Simulation summary

When a neutral N vacancy in Ca3 Fe1 N3 (#176) (28-atom host supercell) is calculated with BEEF-vdW, the electronic DOS in a window of about ±0.4 eV centered on the Fermi energy is 0.352 states/eV per atom, the spin polarization P close to the Fermi level is 11.84 %, the M_tot per cell is 0.874 Bohr magnetons and the max. atomic spin moment ms is 2.363 Bohr magnetons.
When Al4 Ni3 Pt1 (#139) is calculated with r²SCAN+rVV10, the electronic DOS in a window of about ±0.4 eV centered on the Fermi energy is 0.423 states/eV per atom.
We ran HSE06 on a neutral O vacancy in Hf4 O1 (#221) (40-atom host supercell) and found that its electronic DOS in a window of about ±0.4 eV centered on the Fermi energy is 0.557 states/eV per atom.
We ran HISS on a thin film exposing the (110) face of Al1 Cu1 Mn1 Pt1 (approximately 11 Å thick, with In on the outermost Al sites) and found that its work function is 4.5 eV.
When a neutral Mo vacancy in Co5 Mo1 (#167) (supercell size: 36 atoms, chemical potential limit: Mo-rich) is calculated with r²SCAN+rVV10 (remark: doubtful: it includes the strain energy of another functional's geometry), the formation energy is 1.3 eV.
When Ag2 Ga1 Sc4 Zn1 (#166) is calculated with MACE-MPA-0 (machine-learned potential), the formation energy from the elements is -0.4 eV atom⁻¹.
When Al4 Co3 Cu1 (#123) is calculated with AM05, the electronic DOS in a window of about ±0.4 eV centered on the Fermi energy is 0.420 states/eV per atom.
We ran HSE06 on a Mn substitutional on In in cubic indium arsenide (#216) (25% Mn doping) and found that its theoretical widest gap in the density of states around EF is 0.295 eV, its theoretical energy separation between the highest filled and lowest empty states is 0.000 eV, its M_tot per cell is 4 Bohr magnetons and its max. atomic spin moment ms is 4.225 Bohr magnetons. Measurements on undoped InAs (F-43m) find a band gap of 0.35 eV (bulk).
When a Se substitutional on P (site 1 of 2) in Al4 As1 P2 Sb1 (#82) (on 1 of 8 sublattice sites) is calculated with PBEsol, the theoretical widest gap in the density of states around EF is 0.974 eV and the theoretical energy separation between the highest filled and lowest empty states is 0.000 eV.
We ran PBEsol on a neutral W vacancy in O12 V1 W4 (#139) (pure-element reservoirs, 34-atom supercell) (remark: doubtful) and found that its formation energy is 0.9 eV.
We ran LDA on a neutral C vacancy (site 3 of 3) in C4 Nb3 Ti5 (#8) (24-atom host supercell) and found that its electronic DOS in a window of about ±0.4 eV centered on the Fermi energy is 0.743 states/eV per atom.
When the (100) surface of SrRhNiSb2 (P4/nmm) (8.9 Å film) is calculated with r²SCAN, the work function is 3.9 eV.
When Al1 Hf2 N1 (#166) is calculated with PBEsol, the lowest zone-centre optic mode frequency (negative when imaginary) is 105.0 1/cm.
When a Mn substitutional on Cu in Cu2 Ga7 Sr3 (#12) (on 1 of 6 sublattice sites) is calculated with r²SCAN, the substitutional energy is 0.1 eV.
We ran WC on the (100) Ba1 Ca1 Cd1 Sb2 surface (#36) (4.7 Å thick film) (remark: doubtful: it includes the strain energy of another functional's geometry) and found that its surface formation energy is 0.8 J/m^2.
We ran vdW-DF-cx on a thin film exposing the (110) face of Rh1 Ru1 Ti1 Zn1 (approximately 8 Å thick, with Ir on the outermost Rh sites) and found that its electronic DOS in a window of about ±0.2 eV centered on the Fermi energy is 0.620 states/eV per atom.